Calculated properties

crystal & case & method & remark & result \\
\hline
In substituting for one Cu atom at a depth of 3.6 Å in Cu(100) & - & RPBE on rescaled rev-vdW-DF2 geometries & the same calculation in rev-vdW-DF2 missed its lab check on pure metals & substitution energy of In for Cu (In referenced to gas-phase InH₃ minus 3/2 H₂, Cu to solid Cu) -1.36 eV; impurity segregation energy, E(this site) − E(same site type 5.4 Å deep) 0.00 eV \\
single B-for-Zr substitution 4.6 Å under the terminating Si plane of ZrSi₂(021) & axes c < a < b, B relaxes off the site & BEEF-vdW on rescaled rev-vdW-DF2 geometries & the same calculation in rev-vdW-DF2 missed its lab check on pure metals; a host atom moved far off its site; metastable, as the impurity lies lower away from the site & substitution energy of B for Zr (B referenced to gas-phase BH₃ minus 3/2 H₂, Zr to solid Zr) 4.63 eV \\
B substituting for one Ru atom at a depth of 0.3 Å in Ru(101̄1) & - & RPBE on rescaled rev-vdW-DF2 geometries & the same calculation in rev-vdW-DF2 missed its lab check on pure metals & substitution energy of B for Ru (B referenced to gas-phase BH₃ minus 3/2 H₂, Ru to solid Ru) -0.45 eV; impurity segregation energy, E(this site) − E(same site type 4.4 Å deep) -1.48 eV \\
In in place of one Si atom 1.4 Å below the Si-terminated NiSi2(111) surface & - & RPBE on rescaled rev-vdW-DF2 geometries & the same calculation in rev-vdW-DF2 missed its lab check on pure metals; metastable, as the impurity lies lower away from the site & substitution energy of In for Si (In referenced to gas-phase InH₃ minus 3/2 H₂, Si to solid Si) -0.35 eV; impurity segregation energy, E(this site) − E(same site type 4.6 Å deep) 0.39 eV \\
C substituting for one Si atom at a depth of 2.5 Å in Ni/Si-terminated NiSi(111) & shortest axis b, longest axis c & r2SCAN+rVV10 on rescaled rev-vdW-DF2 geometries & the same calculation in rev-vdW-DF2 missed its lab check on pure metals; metastable, as a structure with a displaced host atom lies lower & formation energy of substitutional C at the Si site with respect to CH₄(g) − 2 H₂(g) and Si(s) 4.34 eV; impurity segregation energy, E(this site) − E(same site type 4.9 Å deep) -0.16 eV \\
As_Mo defect at a depth of 4.6 Å in Mo/Si-terminated tetragonal MoSi₂(110) & - & RPBE on rescaled rev-vdW-DF2 geometries & the same calculation in rev-vdW-DF2 missed its lab check on pure metals & substitution energy of As for Mo (As referenced to gas-phase AsH₃ minus 3/2 H₂, Mo to solid Mo) 4.71 eV \\
Ga substituting for one Ir atom 0.7 Å beneath the stepped Ir(211) surface & - & rev-vdW-DF2 & this method missed its lab check on pure metals & substitution energy of Ga for Ir (Ga referenced to gas-phase GaH₃ minus 3/2 H₂, Ir to solid Ir) -2.91 eV; impurity segregation energy, E(this site) − E(same site type 4.6 Å deep) -1.28 eV \\
W substituting for one Rh atom at a depth of 3.7 Å in Rh(100) & - & RPBE on rescaled rev-vdW-DF2 geometries & the same calculation in rev-vdW-DF2 missed its lab check on pure metals & E_f(W_Rh) with respect to solid W and Rh -0.85 eV \\